{"formula": "orthorhombic Y8C2Bi3Sb", "sg": "Amm2", "xc": "HSE06", "remark": "doubtful: the smearing may have much effect on the result", "mixing enthalpy with respect to I4/mmm Y4CSb2 and I4/mmm Y4CBi2 [meV atom⁻¹]": 0.497}